film of R$\bar{3}$m LiPb(11$\bar{2}$0) on P$\bar{3}$m1 BaMg$_2$As$_2$(0001) / r2SCAN+rVV10 (remark: this method failed a lab check: work of separation) / work of separation: 0.70 J m-2
interface between Au(111) and Zr-terminated CaZrO$_3$(010) / r2SCAN+rVV10 with HSE06 band edges / electron injection barrier: 2.90 eV
film of Im$\bar{3}$m Cr(100) on P31c Si$_3$N$_4$(10$\bar{1}$0) / r2SCAN+rVV10 / smallest cross-interface atomic separation: 2.08 angstrom / interface dipole Δ: -0.17 eV
Si(100) contacted by Er$_3$Si$_5$, with S segregation / r2SCAN with HSE06 band edges (remark: this method failed its lab check; 4f levels left out) / electron injection barrier: 0.24 eV / hole injection barrier: 0.88 eV
film of R$\bar{3}$m NaErS$_2$(0001) on Fm$\bar{3}$m PbSe(111) / r2SCAN+rVV10 / work of separation: 0.86 J m-2 / smallest cross-interface atomic separation: 2.77 angstrom / interface dipole Δ: -2.18 eV
Pm$\bar{3}$m LaAlO$_3$(110)/I$\bar{4}$3d Bi$_4$Si$_3$O$_{12}$(110) interface / r2SCAN+rVV10 with HSE06 band edges / band offset VBM(LaAlO$_3$) − VBM(Bi$_4$Si$_3$O$_{12}$): 0.23 eV
Pnma LaAsTe(001) on F-43m CuCl(110) / r2SCAN+rVV10 / work of separation: 1.14 J m-2 / smallest cross-interface atomic separation: 2.33 angstrom / interface dipole Δ: -0.99 eV
interface between Pt(111) and MoN(0001) / r2SCAN+rVV10 (remark: this method failed its lab check) / work of separation: 2.98 J m-2 / work of adhesion (capped at twice the metal surface energy): 2.98 J m-2 / contact angle: 65 °